First-principles data

| formula | case | theory | remark | result |
|---|---|---|---|---|
| low-density amorphous InGaZnO<sub>4</sub> (4.75 g/cm³) | O atom (bonded to 1 Ga and 2 Zn; 3.62 Å from the defect) at an O vacancy (charge +2; the missing O was bonded to 2 Ga and 1 Zn; nearest metals Ga at 2.5 Å, Ga at 2.9 Å, Zn at 3.0 Å, Ga at 3.6 Å and In at 3.8 Å) | HSE06 on r²SCAN geometries | such values missed their lab check; a learned potential made the glass | nuclear quadrupole coupling constant C_Q of ¹⁷O 5.41 MHz |
| a-InGaZnO (In:Ga:Zn = 5:1:3) | O atom (bonded to 3 In and 1 Zn; 3.58 Å from the defect) at interstitial H (charge +1; as a hydroxyl; nearest metals Zn at 2.2 Å, Ga at 2.5 Å, In at 2.7 Å, In at 2.7 Å and In at 2.7 Å) | r2SCAN | such values missed their lab check; a learned potential made the glass; the structure isn't a minimum in HSE06 | nuclear quadrupole coupling constant C_Q of ¹⁷O -2.51 MHz; EFG asymmetry parameter η 0.33 |
| gallium zinc oxide (amorphous, 1 Ga per 2 Zn) | O atom (bonded to 2 Ga and 2 Zn; 3.36 Å from the defect) at an O vacancy holding two H (charge 0; as two H on metals; the missing O was bonded to 1 Ga and 3 Zn; nearest metals Zn at 1.6 Å, Ga at 1.9 Å, Zn at 1.9 Å, Zn at 3.0 Å and Zn at 3.2 Å) | HSE06 on r²SCAN geometries | such values missed their lab check; a learned potential made the glass | nuclear quadrupole coupling constant C_Q of ¹⁷O 3.69 MHz |
| indium zinc oxide (amorphous, 1 In per 1 Zn) | O atom (bonded to 3 In and 1 Zn; 3.81 Å from the defect) at an O vacancy (charge +2; the missing O was bonded to 3 In and 1 Zn; nearest metals Zn at 2.1 Å, In at 2.2 Å, In at 2.5 Å, In at 2.7 Å and Zn at 3.4 Å) | LAK on r²SCAN geometries | such values missed their lab check; a learned potential made the glass | nuclear quadrupole coupling constant C_Q of ¹⁷O -1.98 MHz |
| a-InGaZnO (In:Ga:Zn = 3:2:1) | O atom (bonded to 2 In, 1 Ga and 1 Zn at 1.96 to 2.19 Å), melt-quench model no. 2, without defects | r2SCAN | such values missed their lab check; a learned potential made the glass | nuclear quadrupole coupling constant C_Q of ¹⁷O 1.85 MHz; EFG asymmetry parameter η 0.69 |
| a-InGaZnO (In:Ga:Zn = 4:2:3) | O atom (bonded to 2 In and 1 Ga; 3.04 Å from the defect) at interstitial H (charge -1; as H on metal; nearest metals In at 1.9 Å, In at 2.1 Å, In at 3.0 Å, Zn at 3.3 Å and Ga at 3.6 Å) | HSE06 on r²SCAN geometries | such values missed their lab check; a learned potential made the glass; usually not the lowest form at this charge; the sign means little, as η is near 1 | nuclear quadrupole coupling constant C_Q of ¹⁷O 5.70 MHz |
| a-InGaZnO (In:Ga:Zn = 1:3:2) | O atom (bonded to 1 In, 1 Ga and 1 Zn; to 1 Ga and 2 Zn without the defect; 2.87 Å from the defect) at an O vacancy (charge +2; the missing O was bonded to 2 In and 2 Zn; nearest metals In at 2.0 Å, In at 2.2 Å, Zn at 2.7 Å, Zn at 3.2 Å and Zn at 3.7 Å) | r2SCAN | such values missed their lab check; a learned potential made the glass | nuclear quadrupole coupling constant C_Q of ¹⁷O 4.98 MHz; EFG asymmetry parameter η 0.29 |
| amorphous In-Ga-Zn oxide (In:Ga:Zn = 1:3:6) | O atom (bonded to 2 Ga and 1 Zn; 2.54 Å from the defect) at interstitial H (charge -1; as a hydroxyl; nearest metals Zn at 2.3 Å, Zn at 2.4 Å, Ga at 2.4 Å, Zn at 2.7 Å and Zn at 2.9 Å) | r2SCAN | such values missed their lab check; a learned potential made the glass; metals trap two of the electrons, and in HSE06 such forms are almost never as stable as charge +1 | nuclear quadrupole coupling constant C_Q of ¹⁷O 4.64 MHz; EFG asymmetry parameter η 0.40 |
| a-InGaZnO (In:Ga:Zn = 4:1:1) | O atom (bonded to 4 In; 2.74 Å from the defect) at an O vacancy holding two H (charge 0; as two H on metals; the missing O was bonded to 3 In and 1 Zn; nearest metals In at 2.1 Å, In at 2.1 Å, In at 2.1 Å, In at 3.3 Å and In at 3.8 Å) | HSE06 on r²SCAN geometries | such values missed their lab check; a learned potential made the glass; includes a lasting rearrangement of the glass | nuclear quadrupole coupling constant C_Q of ¹⁷O 1.41 MHz |
| a-InGaZnO (In:Ga:Zn = 1:1:2) | O atom (bonded to 1 In, 1 Ga and 1 Zn at 1.84 to 2.17 Å) (the lower in coupling of 2 such), melt-quench model no. 1, without defects | LAK on r²SCAN geometries | such values missed their lab check; a learned potential made the glass | nuclear quadrupole coupling constant C_Q of ¹⁷O 4.32 MHz |
| a-InGaZnO (In:Ga:Zn = 3:1:2) | O atom (bonded to 3 Ga at 1.86 to 1.93 Å), melt-quench model no. 3, without defects | HSE06 on r²SCAN geometries | such values missed their lab check; a learned potential made the glass | nuclear quadrupole coupling constant C_Q of ¹⁷O 6.35 MHz |
| a-InGaZnO (In:Ga:Zn = 2:1:1) | O atom (bonded to 2 In and 1 Zn at 1.97 to 2.12 Å), melt-quench model no. 1, without defects | r2SCAN | such values missed their lab check; a learned potential made the glass | nuclear quadrupole coupling constant C_Q of ¹⁷O 5.93 MHz; EFG asymmetry parameter η 0.15 |
| amorphous In-Ga-Zn oxide (In:Ga:Zn = 2:2:1) | O atom (bonded to 2 Ga and 1 Zn; 3.49 Å from the defect) at interstitial H (charge -1; as a hydroxyl; nearest metals Ga at 2.4 Å, Zn at 2.6 Å, Zn at 2.6 Å, In at 2.8 Å and Ga at 2.9 Å) | r2SCAN | such values missed their lab check; a learned potential made the glass; it may ionize in a larger cell; metals trap two of the electrons, and in HSE06 such forms are almost never as stable as charge +1 | nuclear quadrupole coupling constant C_Q of ¹⁷O -4.27 MHz; EFG asymmetry parameter η 0.86 |
| a-In<sub>2</sub>O<sub>3</sub> | O atom (bonded to 4 In at 2.09 to 2.16 Å), melt-quench model no. 4, without defects | r²SCAN with semicore states | such values missed their lab check; a learned potential made the glass | nuclear quadrupole coupling constant C_Q of ¹⁷O 1.56 MHz |